Simulation summary

[MACE-MPA-0 (machine-learned potential)] Al8Cu2IrRu (C222), neutral Cu on the Al site (Cu(Al)) (next to 11 Al, 2 Cu and 2 Ru), 36-atom supercell, elemental reference states: defect formation energy = 1.04 eV
[rVV10] Ge5Se5Sn3Te3 (Pm), neutral missing Ge atom (v(Ge)) (site 2 of 5), 32-atom supercell, elemental reference states (remark: doubtful: the cells may differ in a second way, such as a distortion that only some of them made, so their differences needn't come from the stated change): defect formation energy = 0.82 eV
[LDA] BaGe3Mg4 (P4/mmm), neutral Ge self-interstitial (Ge(i)), 32-atom supercell, elemental reference states (remark: doubtful: it includes the strain energy of another functional's geometry): defect formation energy = 0.75 eV
[PBEsol] Nb7Rh (R-3m), neutral Rh on the Nb site (Rh(Nb)) (site 1 of 3), Nb-rich limit, 32-atom supercell: defect formation energy = 0.80 eV
[N12] Pb3S4Se2Sn3 (P3m1), neutral missing Se atom (v(Se)) (next to 3 Pb and 3 Sn), 36-atom supercell, elemental reference states: defect formation energy = 1.58 eV
[r2SCAN] AgS2 (P2/c), neutral missing Ag atom (v(Ag)) (site 1 of 2), Ag-rich limit, 24-atom supercell: defect formation energy = 1.56 eV
[PET-OMAD-S (machine-learned potential)] Al2Pd9Ti (P4/mmm), neutral missing Ti atom (v(Ti)), 48-atom supercell, elemental reference states: defect formation energy = 4.18 eV
[MACE-MPA-0 (machine-learned potential)] GeSi7Ti6Zr2 (Cm), neutral Zr on the Ti site (Zr(Ti)) (site 3 of 5), 32-atom supercell, elemental reference states: defect formation energy = -0.30 eV
[HSE06] scheelite-type barium tungstate, neutral O self-interstitial (O(i)), 24-atom supercell, elemental reference states (remark: doubtful: it includes the strain energy of another functional's geometry): defect formation energy = 1.30 eV
[LDA] MnIr3Al2 (P4/mmm), neutral Al vacancy, 24-atom cell, from the pure elements (remark: doubtful: it includes the strain energy of another functional's geometry): defect formation energy = 4.03 eV
[PBEsol] Ge5Si2 (Cm), neutral missing Si atom (v(Si)) (site 2 of 4), Ge-rich limit, 42-atom supercell (remark: doubtful): defect formation energy = 2.43 eV
[HSE06+D3(BJ)] ZrSn3S7Te (P3m1), neutral S vacancy (site 3 of 7), 36-atom cell, from the pure elements (remark: doubtful: it includes the strain energy of another functional's geometry): defect formation energy = 1.93 eV